First-principles data

We ran GGA-PBE on Tl3NbSe4 (I-43m) and found that its unit-cell edge length a is 8.041 Å.